Calculated properties

Sr2ZnO3 (Immm)
functional: rigid-ion Morse (force field)
bulk modulus: 86 GPa

Sr3CaHg2Ge2 (P-4m2)
functional: DFT (PBEsol)
bulk modulus: 40 GPa

Ti2ZnGa5 (Cmmm)
functional: DFT (r2SCAN)
bulk modulus: 112 GPa

La2ZnGe (Fm-3m)
functional: DFT (PBEsol)
bulk modulus: 61 GPa

Hf3Rh2Cu (P4/mmm)
functional: DFT (PBEsol)
bulk modulus: 174 GPa

MgZn8 (I4/mmm)
functional: DFT (r2SCAN)
bulk modulus: 78 GPa

Cd3Hg3Se5Te (P3m1)
functional: N12
bulk modulus: 45 GPa

Ni3S (Cmcm)
functional: DFT (r2SCAN)
bulk modulus: 148 GPa

BaSr2Mg (Fm-3m)
functional: hybrid DFT (HSE06)
bulk modulus: 13 GPa

MgLaPd2 (R-3m)
functional: DFT (PBEsol)
bulk modulus: 76 GPa

Mg2CoPtCu4 (I4/mmm)
functional: DFT (PBEsol)
remark: not the ground state
bulk modulus: 138 GPa

GaAl4PSb4 (R3m)
functional: MACE-MPA-0 (machine-learned potential)
bulk modulus: 57 GPa

VRuRhPt (Pmmm)
functional: DFT (PBEsol)
bulk modulus: 300 GPa

MgZrPtAg (F-43m)
functional: DFT (PBEsol)
bulk modulus: 134 GPa

VTiCN (P4/nmm)
functional: MACE-MPA-0 (machine-learned potential)
bulk modulus: 209 GPa

Mg4BiAsN6 (Cm)
functional: DFT (PBEsol)
bulk modulus: 120 GPa